Task: estimate the DFT (r2SCAN) result for ordered SrCaMg$_{0.5}$Cd$_{0.5}$P$_{2}$ in Cm.
Answer: conduction-band effective mass 0.38 m0

Task: estimate the DFT (r2SCAN) result for Cu$_{3}$K$_{2}$FrSb$_{2}$ in R-3m.
Answer: volume per atom 31 Å³ per atom